At the DFT (r2SCAN) level, tetragonal In3Pt4Ba2Sb [P-4m2] shows a mass density of 10.3 g/cm³. According to DFT (r2SCAN), orthorhombic Cr2NpGe2 [Immm] has a mass density of 8.79 g/cm³. At the DFT (r2SCAN) level, cubic Au2BaF12 [P-43m] shows a mass density of 4.66 g/cm³. At the DFT (r2SCAN) level, orthorhombic Ag5PTe2S4 [Amm2] shows a mass density of 5.71 g/cm³. According to DFT (r2SCAN), monoclinic Nb13NaO33 [C2/m] has a mass density of 4.40 g/cm³. According to DFT (r2SCAN), monoclinic RhNiLa4 [P21/m] has a mass density of 6.90 g/cm³. At the r2SCAN+rVV10 level, monoclinic C8H20I4N2Pb [P21/c] shows a mass density of 3.04 g/cm³. According to r2SCAN+U, monoclinic Cu3MnP4O16 [Pm] (remark: elastically unstable) has a mass density of 3.44 g/cm³. According to DFT (r2SCAN), cubic ZnNi2V [Fm-3m] (remark: elastically unstable) has a mass density of 8.28 g/cm³. At the r2SCAN+rVV10 level, tetragonal ZrSrBaS4 [I4mm] shows a mass density of 3.93 g/cm³. At the DFT (r2SCAN) level, tetragonal Zn3CuPd4 [I4/mmm] (remark: elastically unstable) shows a mass density of 10.4 g/cm³. At the r2SCAN+rVV10 level, monoclinic GaSiTe3 [C2/m] (remark: elastically unstable) shows a mass density of 5.18 g/cm³. According to DFT (r2SCAN), Sr3Pt8Bi [R3m] has a mass density of 14.2 g/cm³. At the DFT (r2SCAN) level, tetragonal In4Au3MgSr2 [P-4m2] shows a mass density of 8.24 g/cm³. At the r2SCAN+rVV10 level, AsSe [Pmma] shows a mass density of 4.34 g/cm³. Experimentally, AsSe (monoclinic, P21/c) has a density of 4.811 g/cm³. According to DFT (r2SCAN), tetragonal Ir3NiLa2P4 [P-4m2] has a mass density of 10.2 g/cm³. According to DFT (r2SCAN), monoclinic Zr4CO [P2/m] has a mass density of 6.52 g/cm³. At the DFT (r2SCAN) level, rhombohedral Nb3Ti2Hf2 [R-3m] shows a mass density of 9.09 g/cm³. At the DFT (r2SCAN) level, rhombohedral LaAlO3 [R-3c] shows a mass density of 6.51 g/cm³. In the lab, it shows a density of 6.532 g/cm³ (perovskite, from unit-cell volume). According to DFT (r2SCAN), CaZrF6 [Cmme] has a mass density of 3.98 g/cm³. At the DFT (r2SCAN) level, hexagonal Ag3Mg6La2 [P-62m] shows a mass density of 4.51 g/cm³. According to DFT (r2SCAN), tetragonal Rh2La5Sb [I4/mcm] has a mass density of 7.32 g/cm³. At the r2SCAN+rVV10 level, monoclinic GaBiSe3 [P21/m] (remark: elastically unstable) shows a mass density of 5.72 g/cm³. According to DFT (r2SCAN), Ba2GaGe3 [Fmmm] has a mass density of 5.58 g/cm³.